Computed values

Task: estimate the r2SCAN+rVV10 result for ZnC (P-3m1).
Answer: unscreened free-electron (Drude) plasma energy 6.00 eV, minimum unscreened ħω_p over polarizations 1.49 eV, lowest volume plasmon energy E_p 8.69 eV, interband absorption onset energy 0.33 eV, LSPR quality factor −ε′/ε″ (λ = 633 nm) 0.09 and solar absorptance of an opaque sample 48 %

Q: What does DFT (r2SCAN) give for VPd2Pt9 (P4/mmm)?
A: The on-site magnetic moment m_V is 1.34 μ_B and the on-site magnetic moment m_Pd is -0.07 μ_B.